{"formula": "Rb2 Sn1 Te4 Zn2", "sg": "C2/m", "xc": "HSE06", "average volume per atom [Å3/atom]": 34.8}
{"formula": "disilicon carbide", "sg": "I-4m2", "xc": "MACE-MPA-0 (machine-learned potential)", "remark": "doubtful: it relaxed to a cell whose proportions differ from the given one's by over 8%", "average volume per atom [Å3/atom]": 13.0}